Calculated properties

1. PbSe2Sn, two-dimensional crystal, bilayer, 180° twist, Pb on top of Se: rVV10 (remark: doubtful) work function 5.59 eV
2. GaOTi2 in P6_3/mmc: hybrid DFT (HSE06) formation energy -1.51 eV/atom
3. PtSe2 in Pa-3: DFT (PBEsol) density 10.13 g/cm³, mean distance to the nearest neighbour 2.532 Å, lattice constant a 6.140 Å, mean distance from Pt to its 6 nearest neighbours 2.532 Å; vs expt.: PtSe2 (P-3m1): density = 9.53 g/cm³
4. Au2CdSc4Tl in P4/mmm, superlattice with 1/1 periodicity: SevenNet-l3i5 (machine-learned potential) volume 21.7 Å³/atom